Computed values

Compound & Symmetry & Case & Method & Cl vibrational energy ħω (lowest of three modes, frozen host lattice) [meV] & ħω_2 of Cl in the frozen host (ω1 ≤ ω2 ≤ ω3) [meV] & ħω_max of the three Cl modes (fixed host) [meV] \\
\hline
Ru & P6_3/mmc & Cl_{i}, another low-energy configuration, Cl with 4 neighboring Ru, 1.50 Å from the closest Ru site of the perfect crystal & r²SCAN & 58 & 58 & 66 \\